Computed values

formula & space group & case & method & remark & result \\
\hline
ZrRh3Ge2 & P63/mmc & - & r²SCAN+SOC & doubtful: it includes the strain energy of another functional's geometry & formation energy -0.8 eV/atom \\
trigonal BaMnP$_{2}$S$_{8}$ & P$\bar{3}$, #147 & (11$\bar{2}$0) surface plane, 8.7 Å film & HSEsol & doubtful: it includes the strain energy of another functional's geometry & surface energy γ 0.4 J m-2 \\